DFT results

formula; symmetry; system; functional; anion-site hydrogen adsorption energy ΔE_ads [eV]
Ca2YSbO6 (11-20) surface; R-3; on: anion; r2SCAN; -0.61
vanadium sesquioxide (V2O3); Ibca; (111) surface; r²SCAN+U; -0.27
Ba5V5O14 (201) surface; P-3m1; -; r²SCAN+U; -0.22
K3MnV2O8 (001) surface; C2/m; on: anion; r²SCAN+U; -0.92
Al4V2O9 (01-12) surface; P-3c1; -; r²SCAN+U; -0.03
barium nickel tungstate (Ba2NiWO6); Fm-3m; (111) surface, on: anion, u: Ni 0; r²SCAN+U with 0 eV on Ni; -0.43
MgO; Fm-3m; (100) surface, on: anion; r²SCAN+U; 2.12
CrVMoO7 (100) surface; P-1; on: anion; r²SCAN+U; -0.54
MgMn8Si10O30; P1; (001) surface; r²SCAN+U; -1.07
Ca2CrO4 (001) surface; Pbca; on: anion; r²SCAN+U; -1.05
mullite-type Bi2Al4O9 (010) surface; -; on: anion; r2SCAN; 0.58
V5O12 (010) surface; P2_1/c; -; r²SCAN+U; -1.01